Compound	Symmetry	Functional	Result
Ag1 F2 H1	R-3m, #166	DFT-PBEsol	lowest optical phonon at the zone centre (negative if imaginary) 108.0 cm⁻¹; mean electronic relative permittivity 2.477; long-wavelength refractive index (mean over directions) 1.574
Al1 Ni1 Sc1 Zn1	F-43m, #216	MACE-MPA-0 (machine-learned potential)	lowest optical phonon at the zone centre (negative if imaginary) 92.04 cm⁻¹